## Ac2SiBr2 (P-3m1), free-standing 2D crystal, 1 layer
N12 results
remark: doubtful: it includes the strain energy of another functional's geometry
formation energy: -1.4 eV/atom